Computed values

## TiGeO$_4$ (Cmmm), $\mathrm{V_{O}}^{×}$ center (next to 2 Ge and 1 Ti), 24-atom simulation cell
GGA-PBE results
computed widest gap near the Fermi level: 0.427 eV
computed gap between filled and empty levels: 0.427 eV

## Hg$_2$CdTe$_3$ (C2), $\mathrm{Mg_{Hg}}$ center, site fraction 1/8
optB86b-vdW results
computed widest gap near the Fermi level: 0.680 eV
computed gap between filled and empty levels: 0.680 eV

## Li2WO4 (Fd-3m), neutral O interstitial, 28-atom cell
HSE06@PBE results
computed widest gap near the Fermi level: 5.459 eV
computed gap between filled and empty levels: 5.459 eV
experimental value: undoped Li2WO4 (R-3): optical gap 3.5 eV (indirect allowed Tauc fit, UV-Vis Kubelka-Munk Tauc plot)

## HfSiC$_2$ (P3m1), $\mathrm{Al_{Si}}$ center (site 2 of 2), site fraction 1/8
GGA-PBEsol results
computed widest gap near the Fermi level: 0.842 eV
computed gap between filled and empty levels: 0.000 eV

## FeGa3 (P42/mnm)
GGA-PBE results
computed widest gap near the Fermi level: 0.394 eV
computed gap between filled and empty levels: 0.394 eV

## SnGeSi$_4$N$_8$ (Pm)
HSE06@PBE results
computed widest gap near the Fermi level: 4.237 eV
computed gap between filled and empty levels: 4.237 eV

## Ge3Si (P-1), neutral Si-on-Ge antisite (next to 2 Ge and 2 Si), 32-atom cell
GGA-PBEsol results
computed widest gap near the Fermi level: 0.305 eV
computed gap between filled and empty levels: 0.305 eV

## PtKCsCl$_3$Br$_3$ (R3m)
HSE06@PBE results
computed widest gap near the Fermi level: 2.754 eV
computed gap between filled and empty levels: 2.754 eV